Simulation summary

clean Rh(111) surface, band of the antisymmetric Rh-O stretch of O bonded to three Rh (4 modes per cell) at the reacting site after the step O2 → O* + O* (O2 dissociates at its O-O bond), 1.0 nm² surface cell | r2SCAN+rVV10 (remark: not checked against measurements; the product may have lower forms) | infrared intensity I⊥ (per cell, field perpendicular to the surface plane) 0.0 km/mol